Calculated properties

| Compound | Space group | Case | Method | Result |
|---|---|---|---|---|
| RhCu₄Al₅ intermetallic | C2/m, monoclinic | ε_biax = +1.5% in the (010) plane | r2SCAN | longest distance from Cu to its first shell of neighbours 2.875 Å; strain normal to the (010) plane -0.902 % |
| SrCuO2 | Cmcm | at 5 GPa | r2SCAN | longest distance from Cu to its first shell of neighbours 1.946 Å; change in volume -4.830 % |
| Ni₂CuSe₆ (nickel copper selenide) | C2/m, monoclinic | -1% axial strain in the [010] direction | PBEsol | longest distance from Cu to its first shell of neighbours 2.530 Å; mean transverse strain 0.390 % |
| NbCu₂CoAl₂ intermetallic | Pmma, orthorhombic | - | r2SCAN | longest distance from Cu to its first shell of neighbours 3.059 Å |
| Cu₂ZnGeSTe₃ | Cm, monoclinic | ε_biax = +2.4% in the (001) plane | r2SCAN | longest distance from Cu to its first shell of neighbours 2.608 Å; strain normal to the (001) plane -2.788 % |
| Sc₂CuAgO₄ (scandium copper silver oxide) | C2/m, monoclinic | at 1.5 GPa | r2SCAN | longest distance from Cu to its first shell of neighbours 1.858 Å; change in volume -1.076 % |
| CuZnGa2 | Cmcm | -1% biaxial strain in the (010) plane | r2SCAN | longest distance from Cu to its first shell of neighbours 2.660 Å; strain normal to the (010) plane 0.621 % |
| Pt₃AgCu₄ intermetallic | Pmm2, orthorhombic | - | r2SCAN | longest distance from Cu to its first shell of neighbours 2.817 Å |
| IrNi₄CuAl₄ intermetallic | Cm, monoclinic | ε_biax = +1.5% in the (100) plane | PBEsol | longest distance from Cu to its first shell of neighbours 2.728 Å; strain normal to the (100) plane -1.477 % |
| triclinic CuWO₄ | - | +3% axial strain in the [001] direction | r2SCAN | longest distance from Cu to its first shell of neighbours 2.007 Å; mean transverse strain -0.566 % |
| ε-Cu₃Sn | Pmmn, orthorhombic | -2.4% axial strain in the [010] direction | r2SCAN | longest distance from Cu to its first shell of neighbours 2.984 Å; mean transverse strain 0.907 % |
| AgCuAu₂Sn₂ intermetallic | Immm, orthorhombic | +1% axial strain in the [100] direction | r2SCAN | longest distance from Cu to its first shell of neighbours 3.021 Å; mean transverse strain -0.361 % |
| BaCu₄Se₃ (barium copper selenide) | Cmcm, orthorhombic | ε_biax = -1.5% in the (100) plane | r2SCAN | longest distance from Cu to its first shell of neighbours 2.847 Å; strain normal to the (100) plane 1.123 % |
| Cu4CdHgSn2Te8 | Amm2 | at 8 GPa | r2SCAN | longest distance from Cu to its first shell of neighbours 2.478 Å; change in volume -11.49 % |
| Cu₃Ni₃Sn₂ intermetallic | Pm, monoclinic | ε_biax = +1.2% in the (010) plane | r2SCAN | longest distance from Cu to its first shell of neighbours 2.894 Å; strain normal to the (010) plane -1.053 % |
| CuPtCo2O4 | P2/c | at 4 GPa | r2SCAN | longest distance from Cu to its first shell of neighbours 1.913 Å; change in volume -1.758 % |
| Pt₂NiCu₉ intermetallic | Cmmm, orthorhombic | ε_biax = +1.5% in the (001) plane | r2SCAN | longest distance from Cu to its first shell of neighbours 2.712 Å; strain normal to the (001) plane -2.417 % |
| Pd₃Cu₇ intermetallic | C2/m, monoclinic | +1.2% axial strain in the [001] direction | r2SCAN | longest distance from Cu to its first shell of neighbours 2.684 Å; mean transverse strain -0.400 % |
| In2Cu3SnSb3 | Cm | - | r2SCAN | longest distance from Cu to its first shell of neighbours 3.002 Å |
| HfScCu₂Si₂ (hafnium scandium copper silicide) | P2₁/m, monoclinic | ε_biax = +1.2% in the (100) plane | r2SCAN | longest distance from Cu to its first shell of neighbours 3.051 Å; strain normal to the (100) plane -0.801 % |
| CrCu₃ intermetallic | Pmmn, orthorhombic | ε_biax = -2% in the (001) plane | PBEsol | longest distance from Cu to its first shell of neighbours 2.651 Å; strain normal to the (001) plane 2.011 % |
| PtCu₃ intermetallic | Pmm2, orthorhombic | -3% axial strain in the [010] direction | PBEsol | longest distance from Cu to its first shell of neighbours 2.802 Å; mean transverse strain 0.945 % |
| AgCuCoSn intermetallic | Pmmm, orthorhombic | - | r2SCAN | longest distance from Cu to its first shell of neighbours 2.906 Å |
| Cu₂ZnSi₂ (copper zinc silicide) | C2/m, monoclinic | ε_biax = -2% in the (001) plane | r2SCAN | longest distance from Cu to its first shell of neighbours 2.662 Å; strain normal to the (001) plane 2.837 % |